{"formula": "hydroxyl-terminated wurtzite ZnO(0001) with bridging OH at a surface density of 5.6 nm⁻²", "case": "surface Zn atom (bonded to 4 O, and to Cl of the adsorbate; 1.0 Å below the adsorbate-free surface's top heavy atom) beside intact adsorbed BCl3, surface coverage 0.92 nm⁻²", "xc": "r2SCAN+rVV10", "remark": "the slab has an unscreened polarization field; at best metastable, as a reacted form is lower; a bond of the surface opens", "distance from Zn to its nearest bonded O neighbour [angstrom]": 2.05, "largest bond length d(Zn–O) [angstrom]": 2.15, "zinc–chlorine bond distance to the adsorbate [angstrom]": 2.61}